First-principles data

Q: What does harmonic transition-state theory on r²SCAN+rVV10//rev-vdW-DF2 give for the splitting of an adsorbed Si₂ molecule into 2 Si adatoms on Ru(101̄5) (remark: the same calculation in rev-vdW-DF2 missed its lab check on barriers; an adsorbate's atoms are at most weakly bonded to each other)?
A: The log10 of the forward rate constant in s⁻¹ (200 °C) is 3.8, the log10 of the forward rate constant in s⁻¹ (300 °C) is 5.4 and the log10 of the forward rate constant in s⁻¹ (400 °C) is 6.5.

Q: What does harmonic transition-state theory on optB88-vdW//rev-vdW-DF2 give for the reaction CH2C* → CHC* + H* on Mo(110) (remark: the same calculation in rev-vdW-DF2 missed its lab check on barriers; the saddle is mainly another motion than the bond's breaking)?
A: The log10 of the forward rate constant in s⁻¹ (200 °C) is 11.4, the log10 of the forward rate constant in s⁻¹ (300 °C) is 11.6, the log10 of the forward rate constant in s⁻¹ (400 °C) is 11.7 and the log10 of the backward rate constant in s⁻¹ (300 °C, per site at unit coverages) is 3.3.